{"formula": "amorphous Ga2O3", "case": "Ga atom (bonded to 4 O at 1.82 to 1.87 Å), defect-free, quenched sample 6", "xc": "r2SCAN with semicore states", "remark": "such values missed their lab check; a learned potential made the glass", "⁷¹Ga C_Q [MHz]": 10.0}
{"formula": "Mo at the Rh Σ3 (111)[1-10] symmetric tilt GB (fcc)", "case": "areal solute density 1/0.75 nm⁻²", "xc": "DFT (PBEsol)", "remark": "the same calculation in r2SCAN missed its lab check", "ΔE_seg for the most stable segregation site, bulk Rh substitutional reference (negative = attractive) [eV]": -0.06}
{"formula": "GaSb (gallium antimonide)", "case": "Cu_Ga center, most favourable atomic arrangement for each defect charge", "xc": "HSE06 hybrid DFT", "remark": "not checked against measurements", "ε(-1/-2) − E_VBM at ΔV/V = -1.5% (hydrostatic) [eV]": 0.186, "ε(-1/-2) − E_VBM at ΔV/V = +1.5% (hydrostatic) [eV]": 0.177, "defect level (-1/-2) above E_v with -2% biaxial strain in the (001) plane, in the energetically preferred orientation [eV]": 0.175, "defect level (-1/-2) above E_v with +2% biaxial strain in the (001) plane, in the energetically preferred orientation [eV]": 0.122, "(-1/-2) charge transition level above the VBM at -1% strain under uniaxial stress along [110], most favorable defect orientation [eV]": 0.173, "(-1/-2) charge transition level above the VBM at +1% strain under uniaxial stress along [110], most favorable defect orientation [eV]": 0.167}
{"formula": "the aqueous cleavage of the Si-N bond of Si(OH)3-N(SiH3)2 (a cluster model of silicon nitride) by water (helped by acetic acid)", "case": "3 further explicit waters, etchant at 1 mol/L, associative path", "xc": "ωB97M-V/SMD//B3LYP-D4", "remark": "this method missed its lab check; the change with temperature is unreliable; ωB97M-V's Si-N barriers are far below those from measured etch rates", "activation free energy at 80 °C (largest rise from the reactants or any earlier minimum) [kJ mol⁻¹]": 88.9, "log10 of the per-bond transition state theory rate in s⁻¹ at 80 °C in 1 M etchant": -0.3}
{"formula": "silicon (100) surface in the 2×1 reconstruction with one bromine atom bonded to each dimer atom", "case": "C atom (in C2H6In; bonded to 3 H and In; one of 2 alike) of reacted InMe3 (split into C2H6BrIn (with Br from the slab, with no bond to the surface) and CH3 (on Si)), surface coverage 0.85 nm⁻²", "xc": "PBEsol ΔSCF on r2SCAN+rVV10 geometries", "remark": "its lab check passed, but had no case like this; other products may be lower", "C 1s BE (vs. E_vac of the adsorbate-free surface, one-point calibration to experiment) [eV]": 288.61}
{"formula": "aqueous cleavage of the Si-O bond of the silicon oxynitride cluster model Si(NH2)(OH)2-OSiH3 by two HF", "case": "explicit solvation by 3 extra waters, 1 molar etchant in preassociated form, associative channel", "xc": "LC-ωPBE-D3(BJ)/SMD//B3LYP-D4", "remark": "this method missed its lab check; probably overstates the barrier, as another protonated group would leave first", "activation free energy at 25 °C (largest rise from the reactants or any earlier minimum) [kJ mol⁻¹]": 42.7, "log10(k_Eyring/s⁻¹) per bond at 25 °C with 1 mol/L pre-associated etchant": 5.3}
{"formula": "bare β-Si3N4(0001)", "case": "reaction AlMe2* → AlMe* + Me* (further dissociation; following AlMe3 → AlMe2* + Me*; the grafted Al is bonded to three N and one Si of the surface), 1.50 nm² cell", "xc": "r2SCAN+rVV10", "remark": "not checked against measurements; a ligand had already left the adsorbed group, unlike in the equation; the starting fragment isn't quite the equation's", "energy change of the reaction [eV]": 0.31, "reaction energy (to the product, at the best site found) [eV]": -1.25}
{"formula": "OsAl", "sg": "Pm-3m", "case": "V_Os–C_i", "xc": "RPBE", "remark": "not checked against measurements", "E_f − E_f,min for C sites, Os-rich limit bounded by zero native defect formation energy [eV]": 1.62, "E_f − E_f,min for C sites, Al-rich limit bounded by zero native defect formation energy [eV]": 0.64, "ΔE_f relative to the most stable C site (midpoint chemical potentials) [eV]": 1.13}
{"formula": "near-interface Ga dangling bond with three N back-bonds at SiO2/GaN(1-100)", "case": "0.7 Å into the GaN from interface 2, total charge 0, reaction: Ga• + H2O → Ga-OH + H", "xc": "LC-ωPBE", "remark": "one path at one site in one model; the end was held apart, and is no minimum; not checked against measurements", "energy of the reaction-path end point relative to the neutral dangling bond and H2O at infinite separation [eV]": 1.45}
{"formula": "baddeleyite-type hafnium oxide", "case": "Ta_Hf–Ca_Hf, charge 0, spin 1/2, about C1 symmetry, nucleus: Ca with 7 O at 2.25 to 2.37 Å, part of the defect, 2.35 Å from the atom with the most spin", "xc": "HSE06 hybrid DFT", "remark": "this charge is never the stable one", "quadrupole coupling constant e²qQ/h of ⁴³Ca [MHz]": -3.41, "quadrupole asymmetry parameter": 0.76, "spin density integrated over the atom's Voronoi cell [electrons]": 0.015, "integrated s spin density inside the atomic PAW sphere [electrons]": 0.004, "local p-channel spin population (PAW-sphere projection) [electrons]": 0.004, "N_d↑ − N_d↓ in the atom's PAW sphere [electrons]": 0.006}
{"formula": "gaseous MoO2Cl2(py)", "case": "name: dichlorodioxo(pyridine)molybdenum", "xc": "binary-encounter-Bethe (BEB) theory on G0W0 levels//ωB97X-D3(BJ)", "remark": "not checked against measurements", "maximum total EI cross section [Å²]": 27.1, "electron energy E_max at peak ionization cross section [eV]": 78}
{"formula": "amorphous In2O3", "case": "In atom (bonded to 6 O at 2.07 to 2.34 Å), defect-free, melt-quenched sample 6", "xc": "LAK on r2SCAN geometries", "remark": "such values missed their lab check, which had only other elements; a learned potential made the glass", "indium-115 quadrupolar coupling C_Q [MHz]": 182}